Compound	Symmetry	Case	Functional	Result
AsO₃Y	R3m	-	LDA	calculated band gap 4.04 eV
Ag2SI4	I4/m	-	r²SCAN+D3(BJ)-ATM	volume 33.4 Å³/atom
ordered Ge₀.₅Si₀.₅O₂	Cmmm	-1% biaxial strain in the (001) plane	MACE-MPA-0+D3(BJ) (machine-learned potential)	volume 8.6 Å³/atom
BeCdS₂Se₃TeZn₄	P1	-	LDA	mean electron mass 0.12 m_e